Computed values

r2SCAN+rVV10 predicts that Si(111):Cl, one Cl on each top Si atom, after substituting F for 7.8 Cl per nm² (1.15 nm² slab cell) has an avg. Bader partial charge prior to modification, surface Si binding 1 added F of 0.71 e, a mean net atomic charge (Bader) after modification, surface Si with 1 added F neighbors of 0.88 e, a mean Si–Si back-bond length before modification, for back bonds that stay intact, surface Si bonded to 1 of the added F of 2.349 angstrom and a mean bond distance from surface Si carrying 1 added F to its back-bonded Si neighbors, intact bonds, after modification of 2.344 angstrom.
optB86b-vdW on r2SCAN geometries gives dissolved Ru in Mo₂N (I4₁/amd) (rich limits from the elemental reference phases or the onset of spontaneous vacancy formation, neglecting secondary compound phases) (remark: the same calculation in r2SCAN missed its lab check; the host's order may not be its lowest; the perfect host can distort, which makes this less sure; may not be converged with the cell's size; this route is in doubt) an equilibrium activation energy Q for diffusion via Mo vacancies in the Mo-rich limit, measured from its lowest-energy site of 2.51 eV and a N-rich equilibrium activation enthalpy of diffusion via V_Mo, with its most stable site as the zero of energy of 2.26 eV.
transition-state theory on ωB97M-V//r2SCAN+rVV10 gives the reaction O-H* + Hf(MeCp)2Me(OMe) → O-Hf(MeCp)2Me* + MeOH (Hf(MeCp)2Me(OMe) = methoxo(methyl)bis(methylcyclopentadienyl)hafnium) at a full inhibitor layer of trimethoxy(propyl)silane (bound by Si(nPr)(OMe)3 + H* → SiC5H13O2* + CH4O; 2.8 per nm²), less one molecule per cell, on OH-terminated amorphous SiO₂ (4.1 OH nm⁻²) (1.45 nm² supercell, gas pressure 10 Pa) (remark: not checked against measurements; one patch of a glass that a learned potential made; the slab has a lower form; with estimated vibrations) an Arrhenius Ea of the reaction from the adsorbed state at 250 °C of 0.74 eV, a log10 of the surface reaction rate constant relative to the adsorbed state, k in s⁻¹, T = 250 °C of 3.0 and a log10 of the reaction probability per surface collision at 250 °C of -7.0.
r2SCAN+rVV10 gives the reaction Ti(NMe2)4 → Ti(NMe2)3* + NMe2* (dissociative adsorption) on bare W(110) (1.13 nm² cell) a Bader charge of the reacting Ti atom at the transition state of 1.76 e and a Bader charge of the reacting N atom at the transition state of -1.22 e.
r2SCAN meta-GGA gives Ni at the Rh/TiN coincidence phase boundary with (111) planes facing each other and Ti-terminated TiN (solute on an Rh site, 1.2 Å from the interface, 1.00 nm²/solute, 16:13 matched surface cells, rotated 13.9°, TiN strained by -0.4%/-0.4%) (remark: not checked against measurements; an idealized interface, with no sites tried inside the TiN) a segregation energy relative to a substitutional site in bulk Rh (negative = favorable segregation) of -0.12 eV.
CCSD(T)//ωB97X-D3(BJ) gives the reaction MoH(CO)₃(g) + e⁻ → Mo(CO)₃⁻(g) + H(g) (remark: not checked against measurements) a thermodynamic threshold energy at 0 K of 0.30 eV.
HSE06 on r2SCAN geometries predicts that an In atom (bonded to 6 O; 3.09 Å from the defect) at interstitial H (charge +1; as a hydroxyl; nearest metals Zn at 2.3 Å, Zn at 2.4 Å, In at 2.6 Å, Zn at 2.7 Å and Ga at 2.9 Å) in low-density amorphous InGaZnO₄ (4.75 g/cm³) (remark: such values missed their lab check, which had only other elements; a learned potential made the glass) has a ¹¹⁵In NQCC (C_Q) of 147 MHz.
r2SCAN+rVV10//rev-vdW-DF2 predicts that CCO on Mo(110) with 10.7 preadsorbed O atoms per nm² (slab cell with a surface area of 1.12 nm²) (remark: the same calculation in rev-vdW-DF2 missed its lab check on clean surfaces; the layer has a lower arrangement that the search missed) has an E_f [CH₄(g)/H₂O(g)/H₂(g) reference] of 2.54 eV and a change in adsorption energy relative to the clean surface (positive = weaker binding) of 0.32 eV.
r2SCAN+rVV10 gives a t-HfO₂ (001) slab in vacuum (P42/nmc, 6 cation layers) (indexed using lattice constants 3.6 × 3.6 × 5.2 Å, O-to-N exchange, 1 × (3 O out, 2 N in) per face per lateral cell of 25 Å²) (remark: not checked against measurements; the film left that phase as it relaxed, and what it became depends on the search) a cation layer 1–2 spacing (surface layer = 1, avg. of both sides) of 2.453 angstrom, a cation layer 2–3 spacing (surface layer = 1, avg. of both sides) of 2.583 angstrom and a cation layer 3–4 spacing (surface layer = 1, avg. of both sides) of 2.614 angstrom.
ωB97M-V//ωB97X-D3(BJ) predicts that the gas-phase dissociation GaF3(NCMe)⁺ → GaF2(NCMe)⁺ + F (NCMe: acetonitrile) (remark: not checked against measurements) has a dissociation energy at 0 K of 0.58 eV.
r2SCAN+rVV10 predicts that EtOH adsorbed on bare wurtzite ZnO(10-10) (not dissociated, surface concentration 0.75E14 cm-2) has a shortest bond from adsorbate O to surface Zn of 2.02 angstrom, a shortest O-H···O hydrogen bond length, from the adsorbate's H to the acceptor of 1.54 angstrom, a maximum adsorption-induced O–H bond length change of 0.062 angstrom and a maximum adsorption-induced C–O bond length change of 0.010 angstrom.
ωB97M-V/SMD//B3LYP-D4 with no outer waters gives [Ru(C₂H₄N₄)(H₂O)₅]3+ in water (octahedral, doublet, ligand bound by 1 ring N, protonated at ring N; ligand, in any protonation state: 3-amino-1,2,4-triazole) a ligand ring N–Ru Wiberg bond order of 0.62, a smallest Wiberg bond order among the Ru–OH2 bonds of 0.32 and a max. WBI(Ru–OH2) of 0.40.
HISS predicts that interstitial O in amorphous In-Ga-Zn oxide (In:Ga:Zn = 1:2:1) (at a site where it rests at charge 0 as a peroxide ion, with O bonded to Zn at 2.08 Å, Ga at 2.17 Å, In at 2.22 Å, and O bonded to Ga at 2.12 Å, In at 2.18 Å) (remark: a learned potential made the glass; not checked against measurements, and a related check on crystals missed; one site in one model) has a charge-state transition level (0/2−) under the CBM of 1.66 eV and a charge-state transition level (0/2−) referenced to the VBM of 1.84 eV.
LDA + Kubo-Greenwood on PBEsol geometries gives randomly placed Al vacancies in Al3Ti (I4/mmm) (D022 structure, 12.0 per 100 lattice sites, or 16% of the Al sites, atoms at rest, averaged over directions) (remark: not checked against measurements; the lattice partly rebuilt itself on relaxing; a cell changed shape, which a film might not allow; not fully relaxed) an electrical resistivity in the T → 0 limit of 148 μΩ·cm and a ratio of residual resistivity ρ0 to defect content of 12 μΩ cm per % of sites.
RPBE//r2SCAN+rVV10 predicts that the reaction 1/2 H2(g) → H(surface) on initially bare RuAl(110), after adsorbing 16.0 H per nm² (1.00 nm² cell) (remark: r2SCAN+rVV10 missed its lab check; r2SCAN+rVV10's magnetism here may be an artefact) has a mean energy of reaction for building up this coverage from zero of -0.39 eV and a ΔEr averaged over the coverage interval starting at 12.0 nm⁻² and ending at this coverage of -0.21 eV.
r2SCAN+rVV10//rev-vdW-DF2 gives loss of iodine to the surface, cyclo[C(CH₂CH₃)(SiI₃)CHCHCHCH]* → cyclo[C(CH₂CH₃)(SiI₂)CHCHCHCH]* + I*, on Ru/Si-terminated CsCl-type RuSi(110) (remark: not checked against measurements) an energy change of the surface reaction, each species adsorbed on its own of -2.17 eV.
PBEsol ΔSCF on r2SCAN geometries gives N on O's site in alpha-Al2O3 (R-3c) (charge +3, atom: O with 1 N at 1.49 Å and 3 Al at 1.86 to 2.17 Å, 1.5 Å from the defect) (remark: such values missed their lab check) an O 1s XPS chemical shift relative to the defect-free host of 3.63 eV.
RPBE//r2SCAN+rVV10 gives the removal of one surface atom as Al(g) on H-covered Al(111) at a coverage of 1.2 H atoms/nm², starting from the clean surface (0.83 nm² slab cell) (remark: not checked against measurements; an upper bound) an energy cost of removal at the easiest site found, with any ligands abstracted from the surface of 3.44 eV.
CCSD(T)//ωB97X-D3(BJ) gives the Se(CF₃) + Cl channel of gas-phase Se(CF₃)Cl dissociation (remark: not checked against measurements) a BDE(0 K) of 2.55 eV.
ωB97M-V//ωB97X-D3(BJ) predicts that the reaction FeO(OH)₂(g) + e⁻ → Fe(OH)₂⁺(g) + O⁻(g) + e⁻ (remark: not checked against measurements; unsure, as CCSD(T) disagrees; the double hybrid and the other functionals disagree) has a thermodynamic threshold energy at 0 K of 10.19 eV.
LAK ΔSCF on r2SCAN geometries predicts that a Zn atom (neighbours O at 1.93, 2.04 and 2.08 Å; H at 1.58 Å; nearest metal Ga at 2.92 Å; 1.58 Å from the defect) at an O vacancy holding one H (charge -1; as H on metal; the missing O was bonded to 2 Ga and 1 Zn; nearest metals Zn at 1.9 Å, Ga at 2.0 Å, Ga at 2.7 Å, Ga at 3.2 Å and In at 3.4 Å) in amorphous multicomponent oxide with In, Ga and Zn cations in a mole ratio of 1:3:2 (remark: not checked against measurements; a learned potential made the glass; metals trap two of the electrons, and in HSE06 such forms are almost never as stable as charge +1; without the cell's charged background, about 0.2 eV higher per unit of positive charge) has a Zn 2p core-level binding energy shift relative to the Zn average in the defect-free film of 0.05 eV.
HSE06+rVV10 on r2SCAN+rVV10 geometries predicts that a single bismuth atom on free-standing graphene with a V2(555-777) defect (remark: the same calculation in r2SCAN+rVV10 missed its lab check) has a maximum binding energy over all sites, relative to the free atom (positive = bound) of 0.93 eV, an ETS − E_free atom for penetration through the sheet of 7.72 eV, a ΔE at the most stable site, relative to an adatom on the defect-free sheet of -0.73 eV and an energy at the through-sheet saddle point with respect to an adatom on the defect-free sheet of 7.92 eV.
r2SCAN+rVV10 gives the short-circuited Ir(111)/Pca2_1-HfO₂(001)/Ir(111) heterostructure (8 cation monolayers, single-domain state, abrupt contacts to face-centred cubic Ir strained onto the film, P defined relative to centrosymmetric cubic fluorite) (remark: this method missed its lab check; the electrode is strained by up to 6.4%; includes any change in the interface's bonding) a Φn(P away from electrode) − Φn(P toward electrode) of -0.04 eV, a change in electron barrier height on polarisation reversal (away from the electrode minus towards it, rescaled to a thick film) of -0.04 eV and an effective screening length of -0.003 angstrom.
PBEsol on HSE06 geometries gives an O vacancy (charge 0; 2.7 Å into the amorphous SiO2 from the SiO2/HfO2 interface nearest the channel's upper face; nearest its centre are Si at 1.3 Å, Si at 1.4 Å and O at 2.2 Å) in a stack of HfO₂/SiO₂ gate stack on Si(001) (remark: atoms' shifts narrowly missed their lab check; one small model of the interface) an initial-state ΔBE(O 1s) due to the defect (single atom, higher ΔBE of 2 site types 2.7 Å from defect center) of 0.04 eV, an initial-state O 1s XPS shift produced by the defect at a single atomic site 3.6 Å from its center of 0.00 eV, an initial-state Si 2p XPS shift produced by the defect at a single atomic site 3.7 Å from its center of -0.03 eV, a defect-induced initial-state Si 2p binding-energy shift for one atom 3.8 Å from the defect center (lower-valued of 2 site types at that distance) of -0.04 eV, an initial-state ΔBE(Si 2p) due to the defect (single atom, higher ΔBE of 2 site types 3.8 Å from defect center) of 0.14 eV and an initial-state Hf 4f XPS shift produced by the defect at a single atomic site 3.8 Å from its center of 0.04 eV.
r2SCAN+rVV10 gives the reaction Ru(acac)2(CO)2 → Ru(acac)2(CO)* + CO* (Ru(acac)2(CO)2 = bis(acetylacetonato)dicarbonylruthenium) at a full inhibitor layer of (dimethylamino)trimethylsilane (bound by SiMe3(NMe2) → SiC5H14N* + ½ H2; 1.9 per nm²) on bare Ru(0001) (1.57 nm² cell) (remark: not checked against measurements; the inhibitors move aside, over an unknown barrier) an E(adsorbed products) − E(separated reactants) of -1.30 eV.
r2SCAN-D4//ωB97X-D3(BJ) predicts that the gas-phase ion-pair formation e⁻ + Al(NEt2)3 → Al(NEt2)2⁻ + NEt2⁺ (rearranged) + e⁻ (remark: not checked against measurements) has a thermodynamic threshold energy at 0 K of 7.81 eV.
HSE06 on r2SCAN geometries predicts that an O atom (bonded to 2 In and 2 Zn; 3.15 Å from the defect) at interstitial H (charge -1; as H on metal; nearest metals In at 1.9 Å, In at 1.9 Å, Zn at 3.0 Å, Ga at 3.3 Å and In at 3.4 Å) in amorphous multicomponent oxide with In, Ga and Zn cations in a mole ratio of 2:2:1 (remark: such values missed their lab check; a learned potential made the glass; usually not the lowest form at this charge) has a nuclear quadrupole coupling constant C_Q of ¹⁷O of 3.01 MHz.
r2SCAN+rVV10 gives H₂S on fluorinated monoclinic ZrO₂(-111) with 18.0 F/nm² (not dissociated, surface concentration 0.75E14 cm-2) (remark: the surface is metastable, as it has a lower form; a bond of the surface opens) a shortest bond from adsorbate S to surface Zr of 2.97 angstrom and a maximum adsorption-induced S–H bond length change of 0.005 angstrom.
r2SCAN-D4//ωB97X-D3(BJ) predicts that gas-phase negative ion formation via e⁻ + SiClBr₂ → SiBr₂ + Cl⁻ (remark: not checked against measurements) has a thermodynamic threshold energy at 0 K of -0.43 eV.
DD-PBE0 on HSE06 geometries gives boron replacing carbon adjacent to the carbon self-interstitial (B_C–Cᵢ) in 4H-SiC (P6₃mc) (4H polytype, charge 0, spin 1/2, on the quasi-cubic site of C, about Cs symmetry, nucleus: C with 4 Si at 1.88 to 1.91 Å, 2.99 Å from the atom with the most spin) (remark: this charge is never the stable one) an A_iso(¹³C) of 12.7 MHz, a ¹³C anisotropic hyperfine parameter b (A∥ = a + 2b) of 1.00 MHz and a local spin population from Voronoi analysis of 0.009 electrons.
r2SCAN+rVV10 gives one CH4 molecule in hydrogenated amorphous silicon, with 10% H (modelled as H12Si108) (at one cell's lowest site, centred 2.25 Å from the nearest atom of the undisturbed glass, closest contact H to H 2.07 Å, at rest) (remark: a learned potential made the glass) a QTAIM charge of the molecule of -0.04 e, a length of the molecule's longest bond of 1.094 angstrom, a maximum host-atom displacement of 0.15 angstrom and a glass strain energy of 0.08 eV.
r2SCAN+rVV10 predicts that the reaction Al-O + H2O → Al-OH + H-O of one molecule with one Al-O bond in Zr₂Al₂O₇ with an amorphous structure (at one 1.75 Å bond picked for a low transition state, with the attacked Al bonded to 4 O, and the leaving O to 2 Al and 1 Zr at angles of 108° and 112° to the bond, in the product) (remark: a learned potential made the glass; other bonds change too; the molecule falls apart with no barrier; the attacked bond doesn't fully break) has an Al···O separation of the attacked centre and the leaving atom of 1.85 angstrom, an Al–O distance (attacked atom to the molecule's O) of 1.91 angstrom, a d(O_molecule–H_transferred) of 2.21 angstrom and a d(O_leaving–H_transferred) of 0.98 angstrom.